DFT results

an intermediate of the gas-phase insertion MoO2Cl2 + GeH2 → MoO2(GeH2Cl)Cl (singlet, with both the old and the new bonds) was studied in ωB97X-D3(BJ), where its Mo-Cl distance (bond that the reaction breaks) equals 2.60 Å, its Mo-Cl Mayer bond order (bond that the reaction breaks) equals 0.48, its Mo-Ge distance (bond that the reaction forms) equals 2.54 Å, its Mo-Ge Mayer bond order (bond that the reaction forms) equals 0.85, its Ge-Cl distance (bond that the reaction forms) equals 2.26 Å and its Ge-Cl Mayer bond order (bond that the reaction forms) equals 0.72.